Formula & Symmetry & Case & Theory & Remark & Lowest principal value of the elastic dipole (positive if it expands the crystal) (charge 0) [eV] & Middle principal value of the elastic dipole (positive if it expands the crystal) (charge 0) [eV] & Highest principal value of the elastic dipole (positive if it expands the crystal) (charge 0) [eV] \\
\hline
InGaZnO₄ & P2/m & antisite Zn on the Ga sublattice neighboring antisite Zn on the Ga sublattice, cation-ordered supercell, global-minimum configuration found per charge state & HSE06 hybrid DFT & the supercell may bias an open shell's anisotropy; not checked against measurements & 7.4 & 8.0 & 9.3 \\